| Formula | Case | Functional | Remark | Activation energy of the reaction from the adsorbed state, from the local Arrhenius slope at 250 °C [eV] | log10 of the rate constant from the adsorbed state in s⁻¹ at 250 °C | log10(k_−1/s⁻¹) for the reverse step at 250 °C | Arrhenius activation energy for desorption of the gaseous product at 250 °C [eV] | log10 k_des (k_des in s⁻¹) for the gaseous product at 250 °C | log10 of the reactive uptake coefficient at 250 °C |
|---|---|---|---|---|---|---|---|---|---|
| bare Mo(110) | reaction C6H13* + H2 → C6H14 + H* at a full inhibitor layer of hexanethiol (bound by HexSH → C6H13* + S* + ½ H2; 2.6 per nm²), 1.54 nm² cell, gas at 10 Pa | transition-state theory on optB88-vdW//r2SCAN+rVV10 | r2SCAN+rVV10 missed its lab check on layers' densities and losses | 0.27 | 7.5 | 2.8 | 0.75 | 9.0 | -4.6 |